{"compound": "cubic NaLi3HfS4", "space_group": "P-43m", "method": "r2SCAN+D3(BJ)", "m_e* [mₑ]": 1.06}
{"compound": "LaOBr", "space_group": "P4/nmm", "system": "at 0.5 GPa", "method": "r²SCAN", "lowest ω_opt(Γ) (< 0 if imaginary) [1/cm]": 92.61}
{"compound": "monoclinic Te3SeO8", "space_group": "C2", "system": "under 2 GPa", "method": "r²SCAN", "remark": "without LO-TO splitting", "highest phonon wavenumber at q = 0 (without LO–TO splitting) [1/cm]": 813}
{"compound": "trigonal ordered In0.5Ga0.5P0.25As0.75", "space_group": "P3m1", "method": "r²SCAN", "volume [A^3/atom]": 24.9}
{"compound": "monoclinic LaCuSe2", "space_group": "C2/m", "method": "GGA-PBEsol", "Debye temperature Θ_D from the average sound velocity [K]": 210.5}
{"compound": "orthorhombic In2Ga4AlN7", "space_group": "Imm2", "method": "GGA-PBEsol", "remark": "without LO-TO splitting", "highest phonon wavenumber at q = 0 (without LO–TO splitting) [1/cm]": 722}
{"compound": "tetragonal ordered InP0.6Sb0.4", "space_group": "I-4m2", "method": "BEEF-vdW", "volume [A^3/atom]": 30.7}
{"compound": "MgHg4STe4", "space_group": "Imm2", "method": "r²SCAN", "computed E_g [eV]": 0.00}
{"compound": "hexagonal YZnGa", "space_group": "P63mc", "system": "under 4 GPa", "method": "WC", "density of states within about 0.2 eV of the Fermi energy [states/eV per atom]": 0.169}
{"compound": "rocksalt SrSe", "method": "LDA+SOC", "computed E_g [eV]": 1.74, "lab value": "band gap 3.81 eV (NaCl type, single crystal, 2 K, indirect, X conduction band to Γ valence band)"}
{"compound": "GaNbO4", "space_group": "C2/m", "system": "+3% biaxial strain in the (010) plane", "method": "HSE", "remark": "without LO-TO splitting", "highest phonon wavenumber at q = 0 (without LO–TO splitting) [1/cm]": 895}
{"compound": "rhombohedral AuGeAs", "space_group": "R3m", "method": "evGW0@r2SCAN", "computed E_g [eV]": 1.07}
{"compound": "orthorhombic KCuS", "space_group": "Cmcm", "method": "MACE-MPA-0 (machine-learned potential)", "Voigt–Reuss–Hill shear modulus [GPa]": 22.37, "Hill Young's modulus E_H [GPa]": 55.69, "isotropic Poisson ratio (VRH)": 0.245, "isotropic aggregate V_P [km s⁻¹]": 4.465, "v_t (polycrystal) [km s⁻¹]": 2.596, "Debye temperature Θ_D from the average sound velocity [K]": 303.9}
{"compound": "rhombohedral InCu2Sn4", "space_group": "R-3m", "system": "(11-20) in-plane biaxial strain of -1%", "method": "HSE12", "volume [A^3/atom]": 22.9}
{"compound": "trigonal SrFe2O6", "space_group": "P-31m", "method": "AM05", "remark": "not the ground state", "net magnetic moment μ [μ_B/atom]": 0.66}
{"compound": "rhombohedral ordered Bi2Se0.5Te2.5", "space_group": "R-3m", "system": "+0.8% [1-100] uniaxial strain", "method": "GFN1-xTB (tight binding)", "energy relative to the unstrained structure [meV atom⁻¹]": 0.173, "uniaxial tensile stress (negative in compression) [GPa]": 0.222}
{"compound": "cubic MgCu2Sn", "space_group": "Fm-3m", "method": "DFT-LDA", "computed E_g [eV]": 0.00}
{"compound": "trigonal Al2WO6", "space_group": "P-31m", "method": "GGA-PBEsol", "formation enthalpy [eV/atom]": -2.66}
{"compound": "Ag5Si", "space_group": "Amm2", "method": "r²SCAN", "volume [A^3/atom]": 16.8}
{"compound": "MgHfRuAu", "space_group": "F-43m", "method": "BEEF-vdW", "lowest ω_opt(Γ) (< 0 if imaginary) [1/cm]": 114.8}
{"compound": "cubic perovskite CsHgF3", "system": "(111) in-plane biaxial strain of -1.2%", "method": "r²SCAN", "a [angstrom]": 4.585, "calculated density [g/cm³]": 6.732, "mean nearest-neighbour distance [angstrom]": 2.476, "min. Cs–1NN distance [angstrom]": 3.212, "longest center-to-vertex distance in the Cs coordination polyhedron [angstrom]": 3.272, "strain perpendicular to the (111) plane [%]": 1.569, "lab value": "unstrained CsHgF3 (cubic perovskite, Pm-3m): a = 4.57 Å"}
{"compound": "NiAl", "space_group": "Pmmn", "method": "DFT-LDA", "density of states within about 0.2 eV of the Fermi energy [states/eV per atom]": 0.563, "Fermi velocity averaged over the Fermi surface [10⁵ m/s]": 4.535}
{"compound": "trigonal ordered In0.5Al1.5NAs", "space_group": "P3m1", "system": "+2.4% shear deformation between [1-100] and [11-20]", "method": "HSE12s", "computed E_g [eV]": 0.00}
{"compound": "orthorhombic HfO2", "space_group": "Pca21", "system": "(001) in-plane biaxial strain of -3%", "method": "TPSS", "computed E_g [eV]": 4.48, "lab value": "unstrained HfO2 (monoclinic, P21/c): band gap 5.7 eV"}
{"compound": "tetragonal TaNi2Ag", "space_group": "P4/mmm", "method": "RPA@r2SCAN", "formation enthalpy [eV/atom]": 0.01}
{"compound": "TaAg2", "space_group": "Cmcm", "method": "r²SCAN", "density of states within about 0.2 eV of the Fermi energy [states/eV per atom]": 0.556, "direction-averaged Drude plasma frequency [eV]": 3.647, "(ρλ)_avg over directions [10⁻¹⁶ Ω m²]": 15.43}
{"compound": "tetragonal Zn4O3S", "space_group": "I-42m", "system": "under 12 GPa", "method": "HSE", "computed direct band gap [eV]": 2.529}
{"compound": "rhombohedral VMo2CrO6", "space_group": "R3", "method": "r²SCAN", "remark": "doubtful: the cells may be in different spin or electronic states, so their differences needn't come from the stated change; without LO-TO splitting", "highest phonon wavenumber at q = 0 (without LO–TO splitting) [1/cm]": 675}
{"compound": "rhombohedral Rb2FCl", "space_group": "R-3m", "system": "in the unit cell of Cs2FCl", "method": "r²SCAN", "computed direct band gap [eV]": 4.960}
{"compound": "rhombohedral Nb2GaC", "space_group": "R3m", "method": "MACE-MPA-0 (machine-learned potential)", "formation enthalpy [eV/atom]": -0.54}
{"compound": "4H-SiC", "system": "biaxially strained by +3% in the (10-10) plane, cell otherwise fixed", "method": "HSE06+BSE", "refractive index at 589 nm including excitonic effects": 2.741, "lab value": "unstrained SiC (4H, P63mc): refractive index 2.7 (298 K)"}
{"compound": "Zn3Si2GeP6", "space_group": "C2", "method": "GGA-PBEsol", "remark": "doubtful", "static relative permittivity": 13.3}